Formula	Space group	System	Method	Remark	Result
cubic Y2O3	Ia-3	Ge–Al defect pair (Ge_Y–Al_Y), charge +1, on the Y site with 6 O at 2.28 Å and the Y site with 6 O at 2.25 to 2.33 Å, atom: Al with 5 O at 1.84 to 2.05 Å, part of the defect	HSE06 ΔSCF on r²SCAN geometries	such values missed their lab check, which had only other elements	Al 2p core-level binding energy shift relative to substitutional Al on the Y site in charge state 0 0.20 eV
hydroxylated m-HfO2(-111) with 2.3 terminal and 2.3 bridging OH groups per nm²	-	band of the bend of OH bonded to two Hf (mixed with the symmetric Hf-O stretch of OH bonded to two Hf; the 6th highest in wavenumber of 6 such; one mode per cell) at the reacting site after the step O-H* + TaCl5 → O-TaCl4* + HCl, cell covering 1.3 square nanometres	r²SCAN+rVV10	the product may have lower forms; less sure, as it couples to atoms that were held	relative contribution of the named vibration to the band 50 %
Pd/Pd(111), single adatom at a B-type step	-	-	transition-state theory on r²SCAN+rVV10 with PBEsol's prefactor	this method missed its lab check on barriers; the slab's magnetism may be an artefact	adatom jump rate per path on the terrace at 25 °C 1.2e+10 s⁻¹; adatom jump rate per path on the terrace at 100 °C 3.3e+10 s⁻¹
Pt_Ru in a-Ru72B28	-	averaged over the different sites	PBEsol on r²SCAN geometries	not checked against measurements; a learned potential made the glass	substitution energy relative to bulk Pt and bulk Ru 0.01 eV
SiO2 on 4H-SiC(1-100)	-	O atom (bonded to 1 C at 1.18 Å; bonded to the added C; 2.0 Å into the amorphous SiO2 from the interface) at interstitial C (charge -1; spin moment 1 μB; 1.1 Å into the amorphous SiO2 from the interface) in a stack	PBEsol ΔSCF on HSE06 geometries	atoms' shifts narrowly missed their lab check; one small model of the interface; the mean of any spin-split line; includes a wider rearrangement of the stack; atoms move off their sites	O 1s core-level shift relative to the same atom in the defect-free structure -0.24 eV
the reaction SiF2I* → SiFI* + F* on Co/Si-terminated CoSi2(110)	-	-	harmonic transition-state theory on rev-vdW-DF2	this method missed its lab check on barriers	log10 of the forward rate constant in s⁻¹ at 200 °C 3.7; log10 of the forward rate constant in s⁻¹ at 300 °C 5.2; log10 of the forward rate constant in s⁻¹ at 400 °C 6.4; log10 of the reverse rate constant in s⁻¹ at 300 °C, per site at unit coverages 9.6
Si(100)-(2×1), with one H on each dimer atom	-	band of the bend of SiH bonded to three Si (2 modes per cell) at the reacting site before the step Si-H* + HfCl4 → Si-HfCl3* + HCl, 1.2 nm² cell	DFT-PBEsol	not checked against measurements	out-of-plane IR intensity per cell 0.1 km/mol
adsorbed Ti monomer on Ni(111) stretched biaxially by 1.5%	-	-	RPBE	-	distance to the closest Ni atom at the transition state for the easiest surface hop 2.17 Å; transition-state height above the clean surface's topmost atom, for the lowest-barrier hop 1.62 Å; q_Bader at the saddle point of the easiest hop 1.04 e; size of the adatom's Hirshfeld spin moment at the activated state of the easiest hop 0.50 μB
GaN	-	vacancy–S defect pair (V_Ga–S_N), charge +1, C3v symmetry, atom: the defect's S, with 3 Ga as neighbours	DFT-r2SCAN	the ground state's spin is unsure	on-site force constant along the stiffest axis (all other atoms fixed) 12.8 eV/Å²; intermediate principal value of the onsite force-constant tensor Φii (all other atoms clamped) 12.7 eV/Å²; on-site IFC (softest axis, other atoms fixed) 8.11 eV/Å²
*Si2H6 → *SiH3SiH2 + *H on Mo(321) predosed with chlorine to 7.2 atoms nm⁻²	-	1.11 nm² of surface per periodic cell	optB88-vdW//rev-vdW-DF2	not checked against measurements; the layer rearranges into a higher form than its reference, and a lower one may exist; an adsorbed state may be short-lived; it may split as it lands; an adsorbate has partly split	surface reaction energy ΔE, each adsorbate in its own cell -1.29 eV
α-Al2O3	R-3c	Zr–Zr defect pair (Zr_Al–Zr_Al), charge -1, spin 1/2, about Ci symmetry, nucleus: Al with 6 O at 1.85 to 2.00 Å, 2.91 Å from the atom with the most spin, mean of 2 alike	PBEsol on HSE06 geometries	the isotropic part lacks core polarization	isotropic hyperfine parameter a for ²⁷Al 9.74 MHz; b(²⁷Al) = (A∥ − A_iso)/2 0.40 MHz
lone aluminum adatom at an A step on Al(111) whose edge has zinc in every second site	-	-	transition-state theory on RPBE with r²SCAN+rVV10's prefactor	the same calculation in r2SCAN+rVV10 missed its lab check on barriers; the adatom is metastable, as it's lower once it enters or rearranges the surface; the added element's arrangement is assumed; the prefactor is assumed, and may be tenfold off; only a scale, as the barrier is under 3 kT	single-path rate of adatom descent at the step via atomic exchange at 25 °C 3e+12 s⁻¹; single-path rate of adatom descent at the step via atomic exchange at 100 °C 3e+12 s⁻¹; single-path rate of adatom descent at the step via atomic exchange at 250 °C 2.9e+12 s⁻¹; single-path rate of adatom descent at the step via atomic exchange at 400 °C 2.9e+12 s⁻¹
the gas-phase protolysis HfH3I + H2 → HfH4 + HI	-	-	ωB97X-D3(BJ)	-	Hf–I bond distance (reacting bond, first reactant) 2.66 Å; Mayer's bond order for the reacting hafnium-iodine bond in the first-listed reactant 1.17; q_Hirshfeld(Hf) in the first reactant 0.66 e; reacting H–H bond distance in reactant 2 0.76 Å; order of the reacting hydrogen-hydrogen bond in the second reactant from Mayer analysis 1.00
lone Pd adatom on the dehydroxylated, siloxane-reconstructed α-quartz SiO2(0001) surface	-	-	DFT-PBEsol	the same calculation in r2SCAN+rVV10 missed its lab check on metal adatoms	energy of adsorption from the free atom (negative for stable adsorption) -0.511 eV
chlorinated rutile TiO2(110), with 2.6 terminal Cl and 2.6 bridging Cl per nm²	-	O atom (bonded to H and C, and to Ti of the surface; donating an H bond to Cl) of intact adsorbed EtOH, coverage 0.87 per nm²	PBEsol ΔSCF on r²SCAN+rVV10 geometries	its lab check passed, but had no case like this	O 1s core ionization energy (relative to the vacuum level of the surface with no adsorbate, calibrated using one experimental peak) 539.04 eV; ΔEB(O 1s) relative to the substrate line 2.51 eV
bond scission step HCN* → CN* + H* on the Al/Ir-terminated (110) facet of IrAl decorated with Al adatoms at 15.6 nm⁻²	-	1.02 nm² of surface per periodic cell	r²SCAN+rVV10//rev-vdW-DF2	the same calculation in rev-vdW-DF2 missed its lab check on clean surfaces' barriers	activation energy from the adsorbed reactant 1.81 eV; transition-state level on the energy profile, with the gas-phase reactant as zero -0.15 eV; TS energy shift, covered minus clean surface, gas-referenced 0.36 eV
AlN(10-10) slab with a single H adsorbed on every top-layer N and a single OH on every top-layer Al	-	band of the bend of NH bonded to three Al (mixed with the bend of OH bonded to Al and Mo; the 2nd highest in wavenumber of 3 such; 2 modes per cell) at the reacting site after the step O-H* + MoO2Cl2 → O-MoO2Cl* + HCl, cell covering 0.9 square nanometres	DFT-PBEsol	the product may have lower forms	intensity-weighted band centre (harmonic) 926 cm^-1
the reaction Rh(EtCp)(chd)* → Rh(chd)* + (EtCp)* on Rh(111) precovered with 7.6 O per nm²	-	1.57 nm² cell, chd: 1,3-cyclohexadiene	harmonic transition-state theory on RPBE//rev-vdW-DF2	the layer has a lower arrangement that the search missed; counts from the reactant's rearranged layer; the top may be too high, as its layer is in a higher form than the reactant's; the search may have missed a lower arrangement of the layer; any barrier to entering the layer is left out; DFT didn't follow the whole path; may be too fast, as any rise to the separated fragments isn't counted	common logarithm of the reaction probability per surface collision from the gas phase at 300 °C, layer blocking not included -25.6
interstitial carbon near the interface between amorphous Al2O3 and the underlying amorphous InGaZn4O7	-	5.7 Å into the amorphous InGaZn4O7 from interface 2, bonded to 3 O at charge +4, bonded to 1 In + 2 O at charge +2	HISS	one site in one model; a metastable level in HSE06; includes a wider rearrangement of the stack; not converged with the cell's size; its depth differs with its charge; the same calculation in HSE06 missed its lab check	thermodynamic charge-state transition energy (+3/+2) measured from the valence band top of amorphous InGaZn4O7 1.20 eV
HCOOH* → HCOO* + H* on Ir(111) already carrying 3.9 × 10¹⁴ CO/cm²	-	1.03 nm² of surface per periodic cell	harmonic transition-state theory on RPBE//rev-vdW-DF2	the reactant is unbound in this method, so this means little	log10 of the forward rate constant in s⁻¹ at 200 °C 9.0; log10 of the forward rate constant in s⁻¹ at 300 °C 9.7; log10 of the forward rate constant in s⁻¹ at 400 °C 10.2
amorphous In-Zn oxide (In:Zn = 5:1)	-	In atom (neighbours O at 2.13, 2.17, 2.20, 2.34 and 2.42 Å; H at 1.80 Å; nearest metal In at 3.23 Å; 1.8 Å from the defect) at an O vacancy holding two H (charge 0; as two H on metals; the missing O was bonded to 3 In; nearest metals In at 2.0 Å, In at 2.3 Å, In at 2.5 Å, Zn at 2.9 Å and In at 3.4 Å)	DFT-r2SCAN	not checked against measurements; a learned potential made the glass; with the core hole its sign may differ	initial-state ΔBE(In 1s) vs. the In mean in the defect-free film 0.32 eV; initial-state ΔBE(In 1s) vs. the same atom without the defect 0.37 eV
elementary step RuH2* + H* → RuH* + H2* on Al/Ru-terminated RuAl(110)	-	-	harmonic transition-state theory on RPBE//rev-vdW-DF2	probably too high; only an estimate, as no saddle converged	200 °C forward rate constant per site at unit coverages, log10(k/s⁻¹) 2.3; 300 °C forward rate constant per site at unit coverages, log10(k/s⁻¹) 4.8; 400 °C forward rate constant per site at unit coverages, log10(k/s⁻¹) 6.5; log10 of the reverse rate constant in s⁻¹ at 300 °C, per site at unit coverages 6.3
gaseous CaH2	-	name: calcium dihydride	G0W0@ωB97X-D3(BJ)//ωB97X-D3(BJ)	not checked against measurements	ionisation energy of occupied level 2, counted from the highest, degenerate levels grouped 9.6 eV
otherwise H-covered Ge(110)	-	reaction I* + H* → HI(g) (recombinative desorption) at two bonded surface atoms (Ge-I and Sn-H), 1.36 nm² cell	r²SCAN+rVV10	not checked against measurements	reaction energy with products at infinite separation 1.93 eV; ΔE_rxn (adsorbed products, before desorption) 1.53 eV; desorption energy of the gaseous product 0.40 eV
(100) surface of TiN, initially bare, with 8.4 oxygen atoms added per square nanometer	-	recoil ejection of TiO from the surface, outward normal kick, whole TiO moiety with shared ligands, anchored by 1 Ti-N, 3 Ti-O and 1 O-Ti bonds, Ti 0.25 Å below the highest atom, 0.71 nm² cell, 0 K	PBEsol on r²SCAN geometries	not checked against measurements	energy to remove a neutral TiO fragment to infinity without any relaxation 15.61 eV
dissociation CH3* → CH2* + H* on the mixed Al/Co-terminated CoAl(110) surface precovered with 7.7 CH3 per nm²	-	0.91 nm² of surface per periodic cell	harmonic transition-state theory on rev-vdW-DF2	this method missed its lab check on clean surfaces' barriers	log10 of the reverse rate constant in s⁻¹ at 300 °C, per site at unit coverages 9.9
Cu2O(111) (clean surface)	-	Si atom (in Cl3Si; bonded to 3 Cl, and to O of the surface) of reacted SiCl4 (split into Cl3Si (on Cu and O) and Cl (on Cu)), θ = 0.81 nm⁻²	PBEsol ΔSCF on r²SCAN+rVV10 geometries	its lab check passed, but had no case like this; another termination may be more stable; the surface is metastable, as it has a lower form; includes a rearrangement of the slab; other products may be lower; less sure, as electrons probably drifted into a level that the hole pulls down	Si 2p3/2 core ionization energy (relative to the vacuum level of the surface with no adsorbate, calibrated using one experimental peak) 108.40 eV
amorphous In-Ga mixed oxide with a molar In-to-Ga ratio of 2:1	-	Ga atom (bonded to 4 O; 3.52 Å from the defect) at an O vacancy holding one H (charge -1; as H on metal; the missing O was bonded to 1 In and 2 Ga; nearest metals In at 1.5 Å, Ga at 2.1 Å, Ga at 2.1 Å, In at 3.2 Å and Ga at 3.4 Å)	LAK on r²SCAN geometries	such values missed their lab check; a learned potential made the glass; the structure isn't a minimum in HSE06; it may ionize in a larger cell; metals trap two of the electrons, and in HSE06 such forms are almost never as stable as charge +1; the sign means little, as η is near 1	⁷¹Ga quadrupole coupling C_Q (eQV_zz/h) -21.5 MHz
monoclinic ZrO2	P21/c	Co on the Zr site (Co_Zr), charge +2, spin 5/2, about C1 symmetry, nucleus: O with 1 Co at 1.92 Å and 3 Zr at 2.21 to 2.40 Å, 1.92 Å from the atom with the most spin	DD-PBE0 on HSE06 geometries	a lower, rearranged state exists; the ground state is unsure	¹⁷O Fermi contact term -3.89 MHz; axial component of the ¹⁷O hyperfine tensor, (A∥ − A_iso)/2 1.66 MHz; ¹⁷O CQ -4.31 MHz; net spin within the atom's Voronoi cell 0.071 electrons
amorphous indium gallium zinc oxide with an atomic ratio of In:Ga:Zn = 1:3:2	-	O atom (bonded to 1 In and 2 Ga; 2.64 Å from the defect) at an O vacancy holding one H (charge -1; as H on metal; the missing O was bonded to 2 In, 1 Ga and 1 Zn; nearest metals Ga at 2.1 Å, In at 2.2 Å, Zn at 2.2 Å, In at 2.4 Å and Zn at 3.2 Å)	HSE06 on r²SCAN geometries	such values missed their lab check; a learned potential made the glass; it may ionize in a larger cell; metals trap two of the electrons, and in HSE06 such forms are almost never as stable as charge +1	nuclear quadrupole coupling constant C_Q of ¹⁷O 6.15 MHz
a regular Si atom (as a self-trapping site) near the interface of SiO2 on Si3N4	-	5.4 Å into the amorphous Si3N4 from interface 1, at a site bonded to 4 N	TASK	one site in one model; shallow levels aren't counted; the carrier is trapped on other atoms nearby	preferred charge state for a Fermi level at the valence band top of amorphous Si3N4 0.00 e; thermodynamically stable charge state for EF at the a-Si3N4 CBM -2 e
gas-phase dissociative electron attachment e⁻ + CoCp(CO)(py) → Co(CO)(py) + Cp⁻	-	py: pyridine	ωB97M-V//ωB97X-D3(BJ)	not checked against measurements; a ground state's spin is unsure	0 K thermochemical limit for the reaction 1.12 eV